We ran r2SCAN+rVV10 on ordered HfS0.5Se1.5 [P3m1] ((0001) biaxial strain, ε = +2%) and found that its atomic volume is 25 Å³ per atom.

We ran GGA-PBE on ScSbGe2Te2 [P4mm] and found that its atomic volume is 25 Å³ per atom.

We ran rVV10 on CuSb2GaS5 [P3m1] and found that its enthalpy of formation is -0.4 eV atom⁻¹.

When Fe3NiB4 [Pmn21] is calculated with GGA-PBEsol, the enthalpy of formation is -0.4 eV atom⁻¹.

When MoWTaSi6 [Cm] ([100], [010] shear strain component = +1.5%) is calculated with GGA-PBEsol, the avg. NN distance rNN is 2.608 angstrom, the shortest W–neighbor distance in the first coordination shell is 2.605 angstrom and the maximum distance from W to its first-shell neighbors is 2.655 angstrom.

We ran SevenNet-l3i5 (machine-learned potential) on Ni2Cu2Al [I4/mmm] (remark: doubtful: it relaxed to a cell whose proportions differ from the given one's by over 8%) and found that its enthalpy of formation is -0.3 eV atom⁻¹.

We ran GGA-PBEsol on VTaN2 [P-6m2] (pressure: 6 GPa) and found that its near-Fermi-level density of states (DOS, window half-width ≈ 0.2 eV) is 0.094 states/eV per atom.

We ran vdW-DF-cx on B2NP [P-6m2] and found that its calculated Eg is 0.0 eV.

We ran PET-OMat-S (machine-learned potential) on antiperovskite GaMn3C and found that its bulk modulus B0 is 155 GPa.

When Ga2B3N4As [R3m] ((0001)-plane biaxial strain: +2.4%, cell clamped out of plane) is calculated with r²SCAN, the near-Fermi-level density of states (DOS, window half-width ≈ 0.2 eV) is 0.117 states/eV per atom.

When CdPbGeTe4 [I-4] is calculated with GLLB-SC, the calculated lowest direct band-gap energy E_dir is 1.201 eV.

We ran PBE+U on Tl2NiF5 [Cmcm] and found that its a is 6.040 angstrom, its cell length b is 14.38 angstrom and its c lattice constant is 6.071 angstrom.